Calculations on ordered Mg$_{0.5}$Hg$_{0.5}$Se$_{0.75}$Te$_{0.25}$ (space group P3m1, no. 156) (+2% biaxial strain in the (0001) plane) with r2SCAN+D4 yield a calculated minimum direct band gap of 0.386 eV. Calculations on TiPtAuCu (space group I-4m2, no. 119) with EAM (force field) yield a minimum optical phonon frequency ω$_{min}$ at the Γ point (imaginary modes negative) of 96.46 cm⁻¹.